Simulation summary

Calculations on gaseous POI2 (name: diiodooxophosphorus) with G0W0@ωB97X-D3(BJ)//ωB97X-D3(BJ) (remark: not checked against measurements) yield a binding energy of occupied level 7, counted from the highest, with levels of like energy grouped of 11.0 eV, a binding energy of occupied level 8, counted from the highest, with levels of like energy grouped of 11.1 eV, a binding energy of occupied level 9, counted from the highest, with levels of like energy grouped of 11.3 eV, a binding energy of occupied level 10, counted from the highest, with levels of like energy grouped of 11.6 eV, a binding energy of occupied level 11, counted from the highest, with levels of like energy grouped of 13.3 eV and a binding energy of occupied level 12, counted from the highest, with levels of like energy grouped of 14.0 eV.

Calculations on the reaction MoH2Cp2* + O* → MoH2(cyclo[CCHCHCHCH])(Cp)* + OH* on Mo(111) with optB88-vdW//rev-vdW-DF2 (remark: this method puts whole depositions too far uphill; an adsorbate's ring lies on the surface, and has nearly left its metal) yield a reaction energy for separately adsorbed reactants and products of 0.22 eV.